Simulation summary

Pb3SnRu2O9 [P4/mmm]
functional: PBEsol
energy of formation: -1.11 eV/atom

WTi2VO8 [#47]
functional: SCAN
remark: doubtful: it includes the strain energy of another functional's geometry
energy of formation: -2.84 eV/atom

RbAlSiO4 [#173]
functional: LDA
remark: doubtful: it includes the strain energy of another functional's geometry
energy of formation: -3.10 eV/atom

Hf2ZrSnO8 [Pmm2]
functional: PBEsol
remark: doubtful: it includes the strain energy of another functional's geometry
energy of formation: -3.04 eV/atom

HfMnZn [#40]
functional: PET-OMat-S (machine-learned potential)
energy of formation: -0.18 eV/atom

Hf3O [P312]
functional: MACE-MPA-0 (machine-learned potential)
energy of formation: -1.41 eV/atom

YHfFe4 [F-43m]
functional: PBEsol
energy of formation: -0.20 eV/atom

LaNi2Zn [#194]
functional: PBE
energy of formation: -0.34 eV/atom

ordered AlAs0.5Sb0.5 [#115]
functional: r²SCAN+D3(BJ)
energy of formation: -0.37 eV/atom

Ta11Nb2Cr6Fe7 [#166]
functional: PBE
energy of formation: -0.11 eV/atom

Sn2Re2S7Se [#6]
functional: PBE+D3(BJ)
energy of formation: -0.28 eV/atom

VGe3 [#223]
functional: PW91
energy of formation: 0.22 eV/atom

full-Heusler NbFe2Al [#225]
functional: PET-OMat-S (machine-learned potential)
energy of formation: -0.37 eV/atom

TiCoNiSi2 [#119]
functional: PBEsol
energy of formation: -0.69 eV/atom

BaSnPb2O6 [#123]
functional: PBEsol
energy of formation: -1.25 eV/atom

AlB3P4 [#12]
functional: r²SCAN+D3(BJ)
energy of formation: -0.03 eV/atom

Ru2CoPdSi8 [#99]
functional: PBE
energy of formation: -0.31 eV/atom

K3Na3Au6As4 [Cm]
functional: PET-OMat-S (machine-learned potential)
energy of formation: -0.44 eV/atom

GeSi2 [#119]
functional: r²SCAN+rVV10
energy of formation: 0.01 eV/atom

In4GaAl2P7 [#160]
functional: LDA
energy of formation: -0.32 eV/atom

VRh3Co3As4 [#187]
functional: PBE
energy of formation: -0.28 eV/atom

AgCuNiBi [#216]
functional: LDA
energy of formation: 0.29 eV/atom

Au3Li [#221]
functional: PET-OMat-S (machine-learned potential)
energy of formation: -0.38 eV/atom

tin(IV) oxide (SnO2) [#155]
functional: PBE
remark: doubtful
energy of formation: -1.26 eV/atom
experiment: SnO2 (tetragonal, P42/mnm): formation enthalpy = -580.7 kJ/mol, or -2.006 eV/atom (298 K)